Calculations on a neutral Al atom on In's site in clean InAs(110) surface (surface cell area 1.57 nm²) with rev-vdW-DF2//r²SCAN+rVV10 (remark: r2SCAN+rVV10 missed its lab check) yield a ΔE_seg from layer 6 to the surface layer, negative when the atom prefers the surface layer of 0.31 eV, a segregation energy from the 6th to the 2nd atomic layer, negative if favorable of 0.02 eV, a 6th-to-3rd-layer segregation energy, negative when segregation is favoured of -0.01 eV and an energy of the atom in the fourth layer relative to the sixth layer of 0.00 eV.